Simulation summary

## Ga vacancy near the SiO2 interface on both polar faces of Al0.25Ga0.75N, at 5.8 Å into Al0.25Ga0.75N off interface 1, the Al0.25Ga0.75N (0001) metal-polar face bordering SiO2, with bonds to 4 N
HSE06 hybrid DFT results
remark: one site in one model; shallow levels aren't counted; the defect moves or rebonds away from this site; a broken-symmetry spin state
charge state with minimum formation energy at the Al0.25Ga0.75N VBM: 4 e
equilibrium charge state with EF at the conduction band edge of Al0.25Ga0.75N: -3 e